Calculated properties

amorphous In-Zn oxide (In:Zn = 1:5), Zn atom (bonded to 5 O; to 4 O without the defect; 3.67 Å from the defect) at an O vacancy (charge +2; the missing O was bonded to 4 Zn; nearest metals Zn at 2.1 Å, Zn at 2.5 Å, Zn at 2.6 Å, Zn at 2.7 Å and Zn at 3.7 Å); r²SCAN (remark: such values missed their lab check; a learned potential made the glass; includes a lasting rearrangement of the glass); nuclear quadrupole coupling constant C_Q of ⁶⁷Zn: -14.2 MHz; EFG tensor asymmetry: 0.87
Ge4Se3S in No. 2, C_S, an ordered alloy, with the pure elements as reservoirs; HSE (remark: not checked against measurements); formation energy (E_F = E_g/2): 3.32 eV; ground-state defect charge for E_F − E_V = E_g/2: -2 e; E_form at the VBM (q = 0): 4.12 eV; E_form at the VBM (q = -1): 4.41 eV; E_form at the VBM (q = -2): 4.79 eV
bcc W(100) with an ordered adlayer of one H atom per primitive surface cell, primitive surface cell; r²SCAN + Boltzmann transport (remark: this method missed its lab check; the bare face reconstructs in a wider cell; the layer's order was imposed; the layer has no moiré or disorder to scatter from); degree of diffuse electron scattering, 1 - p (0 when purely specular): 0.772; one surface's contribution to (ρ − ρ_0)d in a thick film: 15.01 μΩ cm nm
WCl6 adsorbed on α-quartz SiO2(0001) with 9.7 geminal silanols per nm², coverage 0.70 per nm², intact; ωB97M-V//r²SCAN+rVV10 (remark: the same calculation in r2SCAN+rVV10 missed its lab check); E_ads (negative for stable adsorption): -0.46 eV
interstitial Mo inside the layer in free-standing monolayer 2H-MoTe2; r²SCAN+rVV10 (remark: not checked against measurements); binding energy of the free neutral atom to the sheet (positive if bound): 3.86 eV
gaseous CoBr3, name: cobalt tribromide; ωB97M-V//ωB97X-D3(BJ) (remark: not checked against measurements; not a one-electron transition, so may not be a spectrum's first strong band); vertical first electron affinity: 4.33 eV; vertical detachment energy (VDE) of the anion: 5.01 eV
CH3CH2CH2CH2 adsorbed on Ir(211); r²SCAN+rVV10//rev-vdW-DF2 (remark: the same calculation in rev-vdW-DF2 missed its lab check); formation energy w.r.t. CH4(g) + H2(g): 1.42 eV
surface dissociation step CCHN* + * → CHC* + N* on Al/Ni-terminated NiAl(110); rev-vdW-DF2 (remark: not checked against measurements); energy change of the surface reaction, each species adsorbed on its own: -0.05 eV
hydroxylated m-ZrO2(-111) with 4.5 × 10¹⁴ bridging OH/cm², MoCl5 adsorbed on a full inhibitor layer of butanethiol (bound by BuSH + OH* → C4H9S* + H2O; 3.0 per nm²), less one molecule per cell,, 1.33 nm² cell; transition-state theory on HSE06-D3(BJ)//r²SCAN+rVV10 (remark: not checked against measurements; with estimated vibrations); Arrhenius activation energy of molecular desorption at 400 °C: 2.45 eV; log10(k_des/s⁻¹) for molecular desorption at 250 °C: -5.9; log10(k_des/s⁻¹) for molecular desorption at 400 °C: -0.6; log10(k_des/s⁻¹) for molecular desorption at 550 °C: 2.7
the gas-phase dissociative electron attachment e⁻ + YMe → Y + CH3⁻; PBE0-D3(BJ)//ωB97X-D3(BJ) (remark: not checked against measurements; an atom's spin-orbit lowering may be too small); thermodynamic energy threshold E_thr at 0 K: 2.83 eV
CHNH* → CNH* + H* on the Si-terminated tetragonal MoSi2(112) surface; RPBE//rev-vdW-DF2 (remark: not checked against measurements); energy change of the surface reaction, each species adsorbed on its own: -0.02 eV
monoclinic HfO2, Va_O–Va_O pair, charge -1, spin 1/2, on the O site with 4 Hf at a mean 2.20 Å and the O site with 4 Hf at a mean 2.20 Å, about Ci symmetry, nucleus: Hf with 6 O at 2.05 to 2.26 Å, 3.42 Å from the atom with the most spin, mean of 2 alike; DD-PBE0 on HSE06 geometries (remark: hardly checked against measurements for such a metal; the orbital term is left out, and may be large; the isotropic part lacks core polarization); ¹⁷⁷Hf Fermi contact hyperfine interaction: 4.43 MHz; ¹⁷⁷Hf anisotropic hyperfine parameter b (A∥ = a + 2b): 1.31 MHz
Si, Pt_Si–O_i pair, charge -1, spin 1/2, about Cs symmetry, nucleus: Si with 1 Pt at 2.29 Å and 3 Si at 2.32 to 2.40 Å, 2.29 Å from the atom with the most spin; r²SCAN on HSE06 geometries (remark: sensitive to the k-mesh); integrated spin magnetization in the atom's Voronoi volume: 0.021 electrons
anatase TiO2/SnO2 (001) superlattice, 3 and 1 cation planes in turn, stress-free, space group P-4m2, the ideal anatase cell's axes a ≤ b; r²SCAN+rVV10 (remark: not checked against measurements); length of lattice vector a: 3.811 Å; cell length b: 3.811 Å; c: 9.847 Å; V/Z: 35.75 Å^3
gaseous Si(OH)(OMe)2, name: hydroxodimethoxosilicon; ωB97M-V without VV10//ωB97X-D3(BJ) (remark: not checked against measurements); mean electronic polarisability at zero frequency: 10.2 Å^3
CF3C(O)CHC(CF)O on the (0001) surface of ruthenium; rev-vdW-DF2; net Bader charge of the adsorbate: -1.55 e; adsorbate-induced work function change, one adsorbate per 1.59 nm²: 0.25 eV; highest harmonic vibrational frequency of the adsorbate: 3024 cm^-1
GaAs in No. 216, in tension along [210], other stresses relaxed; r²SCAN; E_strain at tensile strain ε = 1%: 0.8 meV/atom; E_strain at tensile strain ε = 2.5%: 4.8 meV/atom; E_strain at tensile strain ε = 5%: 18.2 meV/atom; E_strain at tensile strain ε = 7.5%: 39.6 meV/atom; E_strain at tensile strain ε = 10%: 68.0 meV/atom; E_strain at tensile strain ε = 12.5%: 102.3 meV/atom
single Pt adatom on suspended graphene containing a H-passivated divacancy, one H on each of its 4 edge atoms; RPBE on r²SCAN+rVV10 geometries (remark: the same calculation in r2SCAN+rVV10 missed its lab check; a lower state that displaces an atom of the sheet isn't counted); binding strength at the deepest site, measured from the isolated atom (positive if bound): 1.82 eV; energy at the global minimum site vs. adatom on the pristine sheet: -0.73 eV
the gas-phase ligand exchange InCl3 + BH3 → InHCl2 + BH2Cl; ωB97M-V//ωB97X-D3(BJ) (remark: not checked against measurements); ΔH_rxn at 298 K: -12.8 kJ/mol; ΔG_rxn (100 °C, 1 bar): -21.4 kJ/mol; ΔG_rxn (200 °C, 1 bar): -24.1 kJ/mol; ΔG_rxn (300 °C, 1 bar): -26.9 kJ/mol; ΔG_rxn (400 °C, 1 bar): -29.7 kJ/mol
a free-standing (010) film of 8 cation layers cut from brookite (Pbca) TiO2, indexed on a 9.2 × 5.4 × 5.1 Å cell, bare; r²SCAN+rVV10 (remark: not checked against measurements); surface stress along the 5.12 Å cell edge (tensile positive): 0.87 N/m; surface stress component perpendicular to the 5.12 Å axis (positive in tension): -2.13 N/m; abs. shear surface stress (along the 5.12 Å cell axis): 0.00 N/m
AlCl3 on the AlN(0001) surface with three F atoms per four top-layer Al, coverage 1.00 per nm², reacted: split into AlCl2 (on Al and F) and Cl (on Al), 1 Al-Cl bond opened; RPBE-D3//r²SCAN+rVV10 (remark: not checked against measurements; the slab has an unscreened polarization field; counts from the monomer, though the vapour can be largely dimers; other products may be lower); reactive adsorption energy relative to the gas-phase molecule (negative = exothermic): -3.31 eV
NbPSe in No. 71, r2SCAN structure, axes a < b < c; r²SCAN+SOC + Boltzmann transport with a constant mean free path (remark: the same calculation in r2SCAN missed its lab check; so anisotropic that a polycrystal's value can lie far from the mean); apparent carrier density 1/(e·abs(⟨R_H⟩)) at 295 K: 1.48 ×10²² cm⁻³; Hall mobility μ_H at 295 K per nanometer of mean free path: 1.74 cm² V⁻¹ s⁻¹
Ti adatom on a free-standing 1T-ZrS2 monolayer containing a single top-layer S vacancy, where it lands from below; r²SCAN+rVV10; Bader charge of Ti: 1.08 e; Hirshfeld moment on Ti: 0.00 Bohr magnetons; spin moment of the whole cell (N↑ − N↓): 0 Bohr magnetons; shortest Ti-S distance: 2.31 Å; shortest Ti-Zr distance: 2.97 Å
gas-phase reaction cyclo[C(CH3)(SiCl3)CHCHCHCH] → cyclo[C(CH2)CHCHCHCH] + SiHCl3; optB88-vdW//PBE0-D3(BJ) (remark: not checked against measurements); enthalpy of reaction at 298 K: 118.0 kJ/mol
gas-phase dissociative electron attachment e⁻ + AlCl2(OMe) → AlCl2⁻ + OCH3; PBE0-D3(BJ)//ωB97X-D3(BJ) (remark: not checked against measurements); thermodynamic energy threshold E_thr at 0 K: 2.30 eV
beta-Si3N4, C_Si, charge +1, spin 1/2, about Cs symmetry, nucleus: Si with 4 N at 1.73 Å, 1.73 Å from the atom with the most spin; PBEsol on HSE06 geometries (remark: the isotropic part lacks core polarization); Si-29 contact hyperfine constant: 25.2 MHz; anisotropic ²⁹Si hyperfine constant b (A∥ = a + 2b): 0.64 MHz
gas-phase electron-impact dissociative ionization LaO(OH) + e⁻ → OH⁺ + LaO + 2e⁻; r²SCAN-D4//ωB97X-D3(BJ) (remark: not checked against measurements); thermodynamic energy threshold E_thr at 0 K: 17.70 eV
amorphous InGaZnO4 of low density (5.53 g/cm³), O atom (bonded to 2 Ga; 3.93 Å from the defect) at an O vacancy holding one H (charge -1; as H on metal; the missing O was bonded to 1 In and 2 Zn; nearest metals Zn at 1.2 Å, In at 1.9 Å, Zn at 2.1 Å, Ga at 3.1 Å and Zn at 3.7 Å); r²SCAN (remark: such values missed their lab check; a learned potential made the glass; metals trap two of the electrons, and in HSE06 such forms are almost never as stable as charge +1; includes a lasting rearrangement of the glass; the sign means little, as η is near 1); ¹⁷O quadrupole coupling constant (C_Q): 5.40 MHz; EFG tensor asymmetry: 0.97
ZnO, Va_Zn, charge +1, spin 3/2, about C3v symmetry, nucleus: Zn with 4 O at 1.91 to 2.00 Å, 3.29 Å from the atom with the most spin, mean of 3 alike; PBEsol on HSE06 geometries (remark: the isotropic part lacks core polarization); isotropic hyperfine coupling constant of ⁶⁷Zn: -3.10 MHz; Zn-67 anisotropic HFCC A_dip (A∥ = A_iso + 2A_dip): -0.45 MHz
the aqueous conversion of [In(HO2)2(H2O)4]⁺ (octahedral, singlet, ligand bound by 2 O, protonated at O ×2) to [In(HO2)2(H2O)5]⁺ (capped octahedral, singlet, ligand bound by 2 O, protonated at O ×2), balanced by liquid water; ligand, in any protonation state: peroxide; ωB97M-V/SMD//B3LYP-D4 with 12 explicit outer waters and a learned potential's vibrations (remark: not checked against measurements; unsure by about 10 kJ/mol; a structure keeps a stray imaginary mode); standard Gibbs free energy change at 25 °C: 20.0 kJ/mol
α-PbO2-phase TiO2 with 2 Al on the Ti sublattice and 2 Cl on the O sublattice per 8-f.u. supercell, lowest arrangement found, stress-free; r²SCAN+rVV10 (remark: this method missed its lab check; the α-PbO2-type cell is partly reconstructed; these methods wrongly put other TiO2 phases below rutile; the α-PbO2-type cell's phonons weren't tested); energy difference ΔE relative to the rutile structure: -1.2 meV per formula unit
H-Ge(111) surface with each top Ge atom singly terminated, etch step (*Ge)3GeH + H2O(g) + H2O(g) → (*Ge)3Ge(OH) + H2(g) + H2O(g) (H2O replacing H, with a second H2O as the proton's relay), 1.25 nm² cell; transition-state theory on rev-vdW-DF2//r²SCAN+rVV10 (remark: r2SCAN+rVV10 missed its lab check on barriers); log₁₀[k(25 °C)/s⁻¹] for reaction from the adsorbed complex: -11.6; log₁₀[k(250 °C)/s⁻¹] for reaction from the adsorbed complex: -2.4; log₁₀[k(600 °C)/s⁻¹] for reaction from the adsorbed complex: 2.4